{"compound": "Y2PtAl6Si4", "space_group": "R-3m", "method": "r²SCAN", "average imaginary part of the interband relative permittivity (800–2500 nm)": 18}
{"compound": "IrSe2 (iridium(IV) selenide)", "space_group": "C2/m", "method": "r²SCAN", "density of states at the Fermi energy [per eV per atom]": 0.22}
{"compound": "Sc3Ge7", "space_group": "Cmmm", "method": "r²SCAN", "Sc 3d partial density of states at the Fermi level per eV per Sc atom": 0.42, "Ge 4s partial density of states at the Fermi level per eV per Ge atom": 0.043, "Ge 4p partial density of states at the Fermi level per eV per Ge atom": 0.22}
{"compound": "NdTm3S6", "space_group": "P21/m", "method": "r²SCAN", "C46 [GPa]": -0.6}
{"compound": "ordered NbSe1.5S0.5", "space_group": "P-6m2", "method": "r2SCAN+rVV10", "shear modulus of elasticity [GPa]": 25.5, "modulus of elasticity in tension [GPa]": 64.7, "transverse contraction ratio": 0.27, "calculated density [g/cm³]": 5.75, "bulk modulus under hydrostatic loading [GPa]": 37.1, "universal anisotropic index": 5.3}
{"compound": "CsRbCuAs", "space_group": "Ama2", "method": "r2SCAN+rVV10", "electron DOS effective mass [m_e]": 0.86, "effective DOS N_c (T = 300 K) [cm⁻³]": 2e+19, "energy of the next conduction band above the lowest one [eV]": 0.00, "m_h [m_e]": 2.5, "m_dh* [m_e]": 2.4, "hole effective density of states (Nv) at 300 K [cm⁻³]": 9.3e+19}
{"compound": "BaCoZn3", "space_group": "Pm-3m", "method": "r²SCAN", "nearest-neighbour bond length d(Co–Zn) [Å]": 2.36, "nearest-neighbour bond length d(Ba–Zn) [Å]": 3.34}
{"compound": "Mg4Rh2CuAu", "space_group": "R-3m", "method": "r²SCAN", "remark": "elastically unstable", "calculated density [g/cm³]": 7.63}